| Compound | Symmetry | Case | Method | Remark | Energy of cleavage [J/m^2] |
|---|---|---|---|---|---|
| ordered Hf<sub>0.75</sub>Ti<sub>0.25</sub>S<sub>2</sub> | P2/m | two-dimensional crystal, thickness of 2 layers | SevenNet-0+D3(BJ) (machine-learned potential) | - | 0.4 |
| Hf3S5Se | Cm | sheet, 2 layers | PBE+D3(BJ) | - | 0.4 |
| SSeZr | P3m1 | two-dimensional crystal, thickness of 2 layers | PET-MAD-S 1.6+D3(BJ) (machine-learned potential) | - | 0.4 |
| PtS2 | P-3m1 | sheet, 3 layers | PET-OMat-S+D3(BJ) (machine-learned potential) | - | 0.6 |
| InTe | P6<sub>3</sub>/mmc | two-dimensional crystal, thickness of 3 layers | r²SCAN+rVV10 | - | 0.2 |
| Al2SeS | P-3m1 | sheet, 1 layer | PBE+D3(BJ) | - | 0.3 |
| HfTe2 | P63mc | sheet, 1 layer | PBE+D3(BJ) | - | 0.5 |
| PtS<sub>2</sub>Se<sub>2</sub>Sn | P2/m | two-dimensional crystal, 1 ML | PET-OMAD-S+D3(BJ) (machine-learned potential) | - | 0.7 |
| GaS | P-6m2 | two-dimensional crystal, thickness of 4 layers | LDA | - | 0.2 |
| ordered GaSe<sub>0.5</sub>S<sub>0.5</sub> | Cm | two-dimensional crystal, thickness of 2 layers | r²SCAN+D3(BJ) | - | 0.3 |
| ordered SnSe<sub>0.5</sub>Te<sub>0.5</sub> | P2<sub>1</sub>/m | two-dimensional crystal, 1 ML | r²SCAN+rVV10 | - | 0.5 |
| ordered HfNCl<sub>0.5</sub>Br<sub>0.5</sub> | R3m | two-dimensional crystal, thickness of 2 layers | MACE-MPA-0+D3(BJ) (machine-learned potential) | - | 0.3 |
| CrP<sub>2</sub>Se<sub>8</sub>V | C2 | two-dimensional crystal, thickness of 2 layers | rVV10 | - | 0.4 |
| pyrochroite H<sub>2</sub>MnO<sub>2</sub> | P-3m1 | two-dimensional crystal, 1 ML | rev-vdW-DF2 | not the ground state | 0.5 |
| BiSbTe<sub>3</sub> | R3m | two-dimensional crystal, 1 ML | PBE+D3 | - | 0.4 |
| ordered MoSe<sub>1.5</sub>Te<sub>0.5</sub> | Pmc2<sub>1</sub> | two-dimensional crystal, thickness of 2 layers | GGA-PBE | doubtful: it includes the strain energy of another functional's geometry | -0.1 |